[r2SCAN+rVV10 shifted to the HSE06 gap] CaY2Te2Se2 (space group No. 10): refractive index at 589 nm (at 5° from c) = 2.78, refractive index at 589 nm (nearly perpendicular to the bc plane) = 2.93, refractive index at 589 nm (along b) = 2.95
[r2SCAN+rVV10 shifted to the HSE06 gap] chrysene (C18H12): refractive index at 589 nm (nearly perpendicular to the ab plane) = 1.72, refractive index at 589 nm (along b) = 2.07, refractive index at 589 nm (at 9° from a) = 2.60
[r2SCAN+U shifted to the HSE06 gap] FeGaO3 (space group P1): refractive index at 589 nm (at 10° from c) = 2.13, refractive index at 589 nm (nearly perpendicular to the ac plane) = 2.15, refractive index at 589 nm (nearly perpendicular to the bc plane) = 2.19
[r2SCAN shifted to the HSE06 gap] lanthanum trifluoride (space group No. 194): refractive index at 589 nm (across c) = 1.59, refractive index at 589 nm (along c) = 1.60 [measured: LaF3 (P-3c1): refractive index = 1.592 (single crystal, at 1064 nm, in the basal plane, 300 K); LaF3 (hexagonal, P-3c1): refractive index = 1.6022 (at 546.07 nm, along c)]
[r2SCAN shifted to the HSE06 gap + spin-orbit coupling] AgBiMo4O14 (space group I4): refractive index at 589 nm (across c) = 2.11, refractive index at 589 nm (along c) = 2.14
[r2SCAN+rVV10 shifted to the HSE06 gap] KBiCl6 (space group No. 1): refractive index at 589 nm (at 36° from b) = 1.86, refractive index at 589 nm (at 36° from c) = 1.93, refractive index at 589 nm (at 43° from a) = 2.57
[r2SCAN shifted to the HSE06 gap] Ca2AgUS5 (space group No. 36): refractive index at 589 nm (along a) = 2.75, refractive index at 589 nm (along b) = 3.00, refractive index at 589 nm (along c) = 2.57
[r2SCAN shifted to the HSE06 gap] Nd2NF3 (space group No. 12): refractive index at 589 nm (at 33° from a) = 1.93, refractive index at 589 nm (at 43° from c) = 1.99, refractive index at 589 nm (along b) = 2.03
[r2SCAN shifted to the HSE06 gap] Ba2EuBiO6 (space group No. 2): refractive index at 589 nm (at 19° from a) = 1.98, refractive index at 589 nm (at 50° from b) = 2.00, refractive index at 589 nm (at 25° from c) = 2.00
[r2SCAN shifted to the HSE06 gap] LaAlWO6 (space group P312): refractive index at 589 nm (across c) = 2.09, refractive index at 589 nm (along c) = 2.08
[r2SCAN+rVV10 shifted to the HSE06 gap] C10H13ClN4O (space group No. 9): refractive index at 589 nm (at 9° from c) = 1.74, refractive index at 589 nm (along b) = 1.90, refractive index at 589 nm (nearly perpendicular to the bc plane) = 1.90
[r2SCAN+U+rVV10 shifted to the HSE06 gap] TlMnPdCl6 (space group No. 1): refractive index at 589 nm (at 38° from b) = 1.66, refractive index at 589 nm (at 43° from c) = 1.95, refractive index at 589 nm (at 9° from a) = 1.98
[r2SCAN shifted to the HSE06 gap] Cu6PS5Br (space group No. 161): refractive index at 589 nm (across c) = 2.87, refractive index at 589 nm (along c) = 2.89
[r2SCAN shifted to the HSE06 gap] MgCr2SnSe6 (space group No. 146): refractive index at 589 nm (across c) = 3.58, refractive index at 589 nm (along c) = 3.74
[r2SCAN+U shifted to the HSE06 gap] MnCrTeO6 (space group No. 15): refractive index at 589 nm (at 31° from c) = 1.92, refractive index at 589 nm (at 28° from a) = 2.53, refractive index at 589 nm (along b) = 2.46
[r2SCAN shifted to the HSE06 gap] YCuSnSeS2 (space group Cmcm): refractive index at 589 nm (along a) = 3.64, refractive index at 589 nm (along b) = 3.52, refractive index at 589 nm (along c) = 3.21